First-principles data

Formula & Case & Method & Remark & Result \\
\hline
AlH(acac)* → AlH* + acac* on the Al-terminated NiAl(100) surface & acac: acetylacetonate & harmonic transition-state theory on rev-vdW-DF2 & this method missed its lab check on barriers & log10 of the forward rate constant in s⁻¹ (200 °C) 4.8; log10 of the forward rate constant in s⁻¹ (300 °C) 6.3; log10 of the forward rate constant in s⁻¹ (400 °C) 7.4; log10 of the backward rate constant in s⁻¹ (300 °C, per site at unit coverages) 4.7 \\
rutile-type TiO$_2$ with 1 substitutional Nd on the Ti sublattice and 1 interstitial H per 16-formula-unit cell & most stable configuration found, cell and ions fully relaxed, P1 symmetry, ideal rutile axes (a ≤ b) & r2SCAN+rVV10 & this method missed its lab check; the rutile cell is partly reconstructed; the rutile cell can't hold a distortion that may lower it; the cell is polar, so this may be a frozen ferroelectric's response; undoped rutile TiO2 comes out much too soft & soft-mode frequency along a 113 cm-1; soft-mode frequency along b 54 cm-1; soft-mode frequency along c 72 cm-1; soft-mode share of the ionic permittivity along a 0.12; soft-mode share of the ionic permittivity along b 0.18; soft-mode share of the ionic permittivity along c 0.15 \\
individual Mn adatom on Ru(0001) at +1.5% (tensile) in-plane biaxial strain & - & RPBE & the same calculation in r2SCAN+rVV10 missed its lab check on metal adatoms & adsorption energy from the free atom (negative if bound) -3.097 eV \\
gaseous MgCl(OMe) & name: chloro(methoxo)magnesium & G0W0@ωB97X-D3(BJ)//ωB97X-D3(BJ) & - & binding energy of occupied level 1 (counted from the highest, with levels of like energy grouped) 10.2 eV \\
monolayer MoS2 & etch step O3(g) → O (on 1 S) + O2 (near the surface, with no covalent bond to it) (O3 breaking its O-O bond), 1.40 nm² cell & r2SCAN+rVV10 & not checked against measurements; a spin crossing wasn't calculated & activation barrier (from the adsorbed state) 0.59 eV; transition-state energy (relative to the separated reactants) 0.32 eV; overall barrier (largest rise from any state to a later one) 0.59 eV \\
tetragonal (P42/nmc) HfO$_2$ co-doped with 6.25 at.% Sr and 6.25 at.% Mo (cation basis) & fully relaxed, single Hf$_{28}$Sr$_2$Mo$_2$O$_{64}$ SQS & HSE06 & not checked against measurements; the tetragonal cell is distorted, and is tetragonal only on average & mean optical permittivity 4.46 \\
a-InGaZnO (In:Ga:Zn = 1:1:4) & O atom (bonded to 2 Ga and 1 Zn; 2.88 Å from the defect) at an O vacancy (charge 0; the missing O was bonded to 1 Ga and 2 Zn; nearest metals Ga at 1.5 Å, Zn at 1.7 Å, Zn at 2.2 Å, Zn at 3.1 Å and Zn at 3.2 Å) & HSE06 on r2SCAN geometries & such values missed their lab check; a learned potential made the glass & quadrupole coupling C_Q of ¹⁷O 4.84 MHz \\
nitrogen vacancy near the Si$_3$N$_4$/Si(111) interface & layer: amorphous Si$_3$N$_4$, distance from interface 1: 0.8 Å, bonded atoms: 3 Si & HSE06 & one site in one model & net spin moment (charge state +1) 0.00 μB; shortest distance across the vacancy, Si-Si (charge state +1) 2.47 Å \\